CuAl2 in I4/mcm, free-standing 0.99 nm thick (110) film, 9 atomic layers, both faces Al-terminated and cut 1.35 Å above the next Al layer, with 4.9 H atoms/nm² adsorbed in an ordered layer on the top face; RPBE on rescaled r2SCAN geometries (remark: not checked against measurements); E_ads per H atom (vs. ½ H₂, negative = exothermic, ZPE excluded): -0.20 eV
stepped Si(001)-(2×1) with rebonded SB steps, H-terminated except at the reaction site, reaction Cl* + H* → HCl(g) (recombinative desorption) at the two atoms of the upper terrace's last dimer (Si-Cl and Si-H), lateral cell area of 4.73 nm²; HSE06-D3(BJ)//r2SCAN+rVV10 with a ωB97M-V cluster correction (remark: not checked against measurements; a bare dimer is flat rather than buckled in some state); ΔE_r to the adsorbed product state, prior to desorption: 2.83 eV
reaction Ru(dmbd)(CO)3* → Ru(CH3C(CH2)C(CH2)CH2)(CO)3* + H* on Ru(10-15), dmbd: 2,3-dimethylbutadiene; r2SCAN+rVV10//rev-vdW-DF2 (remark: this method puts whole depositions too far uphill); energy change of the surface reaction, each species adsorbed on its own: -1.10 eV
gas-phase dissociative electron attachment e⁻ + In(NMe2)3 → In(NMe2)2 + NMe2⁻; ωB97M-V//ωB97X-D3(BJ) (remark: not checked against measurements); thermodynamic threshold energy at 0 K: 1.90 eV
indium gallium zinc oxide in R3m, #160, W_Zn, ordered host, defect charge +4, defect density 1E20/cm³, carrier scattering of phonons omitted, direction-averaged; PBEsol (partly with r2SCAN force constants) + T-matrix and Boltzmann transport (remark: the same calculation in r2SCAN missed its lab check on dopants that give free carriers; the defect's scattering is probably a little low; the real, disordered material conducts heat much less well; probably a little high, from the phonon mesh); lattice thermal conductivity suppression (1 − κ_L/κ_L,0) at 300 K: 39 %; additional thermal resistivity at 300 K: 27 m K/kW
aqueous cleavage of the Si-O bond of Si(CH3)-O at a corner of the cage Si4O6, whose other corners bear H (a cluster model of a low-k organosilicate) by HF with H3O⁺, explicit solvation by 3 extra waters, 1 molar etchant in preassociated form, associative channel; PBE0-D3(BJ)/SMD//B3LYP-D4 (remark: this method missed its lab check); Gibbs free energy barrier at 25 °C (largest rise from the reactants or any preceding minimum): 75.8 kJ/mol; log10 of the per-bond transition state theory rate in s⁻¹ at 25 °C with 1 M preformed etchant complex: -0.5
amorphous HfO2 with 6.7 OH per nm², reaction HfCl4 → HfCl3* + Cl* at a full inhibitor layer of butylphosphonic acid (bound by BuPO3H2 + OH* → PC4H10O3* + H2O; 3.3 per nm²), less one molecule per cell,, 1.19 nm² cell; r2SCAN+rVV10 (remark: not checked against measurements; an unconfirmed saddle; one patch of a glass that a learned potential made); transition-state energy referenced to the reactants at infinite separation: -1.72 eV; activation energy from the adsorbed state: 0.12 eV; change in transition-state energy due to the inhibitor (inhibited − uninhibited, most favorable site on each): 0.55 eV
bare (100) face of TiN, reaction SiMe3(NHSiMe3) → SiMe3* + NHSiMe3* (SiMe3(NHSiMe3) = hexamethyldisilazane), slab cell with a surface area of 1.16 nm²; RPBE//r2SCAN+rVV10 (remark: r2SCAN+rVV10 missed its lab check on barriers; crowded by its periodic images); activation energy from the adsorbed state: 1.95 eV; transition-state energy referenced to the reactants at infinite separation: 2.76 eV
HZO in Pc, #7, V_O, -2 charge state, polar o-phase, Hf and Zr ordered on alternate (001) planes, O site with O–Hf = 2.13–2.25 Å (×2) and O–Zr = 2.13–2.26 Å (×2); r2SCAN (remark: such values missed their lab check); O 1s XPS binding energy shift from the pristine host (initial-state approximation, one atom 2.4 Å away from the defect center): -0.25 eV; O 1s XPS binding energy shift from the pristine host (initial-state approximation, one atom 2.5 Å away from the defect center): -0.09 eV; O 1s XPS binding energy shift from the pristine host (initial-state approximation, one atom 2.6 Å away from the defect center): -0.25 eV; initial-state O 1s core-level binding-energy shift relative to the perfect crystal (single atom 2.7 Å from the defect center, lower value of the 2 inequivalent sites at that distance): -0.36 eV; initial-state O 1s core-level shift (CLS, binding-energy scale) from pristine bulk for one atom in the shell 2.7 Å from the defect center, higher in value of the shell's 2 site classes: -0.21 eV; O 1s XPS binding energy shift from the pristine host (initial-state approximation, one atom 2.8 Å away from the defect center): -0.30 eV
amorphous oxide of Ga and Zn in the atomic ratio 1:1, O atom (bonded to 2 Ga and 1 Zn; 2.98 Å from the defect) at interstitial H (charge -1; as a hydroxyl; nearest metals Ga at 2.4 Å, Zn at 2.4 Å, Ga at 2.7 Å, Ga at 2.8 Å and Ga at 2.8 Å); r2SCAN (remark: not checked against measurements; a learned potential made the glass; metals trap two of the electrons, and in HSE06 such forms are almost never as stable as charge +1; includes a lasting rearrangement of the glass; without the cell's charged background, about 0.2 eV higher per unit of positive charge; with the core hole its sign may differ); initial-state O 1s core-level binding energy shift relative to the O average in the defect-free film: 0.12 eV; O 1s binding energy shift in the initial-state approximation, relative to the same atom without the defect: -0.16 eV
clean (110) face of AlAs, reaction Mg(C5H5)2(g) → MgC5H5* + C5H5* (dissociative adsorption; MgC5H5 goes to the As atom and C5H5 to the Al atom) at two bonded surface atoms (bare Al and bare As), lateral cell area of 1.36 nm²; r2SCAN+rVV10 (remark: the saddle covers only part of the step); zero-point energy correction to the activation energy from the adsorbed state: -0.02 eV; zero-point energy correction to the transition-state energy relative to the separated reactants: -0.01 eV
the reaction Mo(C2H5)Cl4* + H* → MoCl4* + C2H6* on Mo(110); harmonic transition-state theory on RPBE//rev-vdW-DF2 (remark: only an estimate, as no saddle converged; a reactant or product has no intact minimum; further bonds break past the saddle); log10 of the site-normalized backward rate constant in s⁻¹ at unit coverages, 300 °C: -7.8
Ru in place of one Al atom in the top plane of the Al-terminated γ-TiAl(110) surface, indices of the four-atom cell; rev-vdW-DF2; perpendicular height of ruthenium measured from the outermost atoms of the clean surface: -0.25 Å; Ru displacement from the ideal lattice site: 0.25 Å; minimum Ru–Al interatomic distance: 2.51 Å; minimum Ru–Ti interatomic distance: 2.58 Å; Bader charge of the ruthenium atom: -1.71 e; Δr_max (host atoms): 0.11 Å
amorphous oxide of Ga and Zn in the atomic ratio 2:1, Ga atom (bonded to 4 O; 3.25 Å from the defect) at interstitial H (charge -1; as H on metal; nearest metals Ga at 1.7 Å, Ga at 1.8 Å, Ga at 3.2 Å, Ga at 3.3 Å and Ga at 3.6 Å); r2SCAN (remark: not checked against measurements; a learned potential made the glass; usually not the lowest form at this charge; includes a lasting rearrangement of the glass; without the cell's charged background, about 0.2 eV higher per unit of positive charge; with the core hole its sign may differ); initial-state Ga 1s core-level binding energy shift relative to the Ga average in the defect-free film: 0.18 eV; Ga 1s binding energy shift in the initial-state approximation, relative to the same atom without the defect: 0.11 eV
amorphous oxide of In and Ga in the atomic ratio 1:2, O vacancy holding one H (charge 0; as H on metal; the missing O was bonded to 2 Ga; nearest metals Ga at 1.6 Å, Ga at 1.9 Å, Ga at 2.6 Å, In at 3.2 Å and Ga at 3.5 Å); HSE06 (remark: not checked against measurements; a learned potential made the glass; it may ionize in a larger cell); energy relative to the average of the two neighboring charge states (positive if this form is never stable): 0.38 eV
α-aluminum oxide in R3̄c, #167, Rhᵢ, total magnetization (μB): 0 for q = +3, 1 for q = +2, metastable minimum for q = +2; DD-r2SCAN (remark: from an extrapolated curve; such barriers missed their lab check, and real ones can be far lower); E_b,n (classical, CC diagram, q = +3 before capture): 2.40 eV